Calculated properties

At the HSE level, the (11-20) surface of Mg2HgZnS4 (space group P3m1) (6.0 Å film) shows a theoretical energy gap of 3.2 eV.